Computed values

At the GGA-PBEsol level, Ir5ZnAl4 (P4/mmm) shows a near-Fermi-level density of states (DOS, window half-width ≈ 0.2 eV) of 0.135 states/eV per atom, a Voigt–Reuss–Hill shear modulus of 132.3 GPa, a VRH Young's modulus of 336.4 GPa, a C11 of 412.2 GPa, a C12 of 162.5 GPa and a C13 of 164.7 GPa.

According to HSE, F on the O site (F_O) in Sr3NiPbO6 (R-3c) (substituted fraction x = 1/24) has a unit-cell parameter a of 9.723 Å, a c-axis length of 11.41 Å, an average distance from the impurity site to the 2 nearest atoms of 2.374 Å and a change in average atomic volume of 1.078 %.

According to r²SCAN, Ga on the Co site (Ga_Co) (site 2 of 2) in MnFe4Co2 (Fmm2) (25% Ga-doped) (remark: doubtful) has a unit-cell parameter a of 2.872 Å, a cell length b of 4.017 Å, a c-axis length of 28.43 Å, an average distance from the impurity site to the 8 nearest atoms of 2.507 Å and a change in average atomic volume of 3.358 %.

At the HISS level, the (010) surface of Ge6SiC (Cm) (9.4 Å film) shows a calculated smallest valence-to-conduction band gap at the same k-point of 0.746 eV.